Computed values

- Mg2SnGeN4 (Pmn21): r2SCAN (remark: signs depend on the cell's orientation) piezoelectric coefficient d<sub>15</sub> 6.1 pC/N, piezoelectric coefficient d<sub>24</sub> 4.4 pC/N, piezoelectric coefficient d<sub>31</sub> 2.3 pC/N, piezoelectric coefficient d<sub>32</sub> 4.1 pC/N, piezoelectric coefficient d<sub>33</sub> -7.0 pC/N
- BiAs2S4 (P1): r2SCAN+rVV10 and r2SCAN (remark: signs depend on the cell's orientation) piezoelectric coefficient d<sub>31</sub> 19.4 pC/N, piezoelectric coefficient d<sub>32</sub> 1.1 pC/N, piezoelectric coefficient d<sub>33</sub> -45.5 pC/N, piezoelectric coefficient d<sub>34</sub> -30.0 pC/N, piezoelectric coefficient d<sub>35</sub> 24.5 pC/N, piezoelectric coefficient d<sub>36</sub> 45.0 pC/N
- CaMg2Al2N4 (Cm): r2SCAN (remark: signs depend on the cell's orientation) piezoelectric coefficient d<sub>11</sub> 9.1 pC/N, piezoelectric coefficient d<sub>12</sub> -2.3 pC/N, piezoelectric coefficient d<sub>13</sub> -7.5 pC/N, piezoelectric coefficient d<sub>15</sub> -10.2 pC/N, piezoelectric coefficient d<sub>24</sub> -4.4 pC/N, piezoelectric coefficient d<sub>26</sub> 2.4 pC/N
- chalcopyrite CdSiSb<sub>2</sub>: r2SCAN+rVV10 and r2SCAN (remark: signs depend on the cell's orientation) piezoelectric coefficient d<sub>14</sub> 3.0 pC/N, piezoelectric coefficient d<sub>36</sub> -3.9 pC/N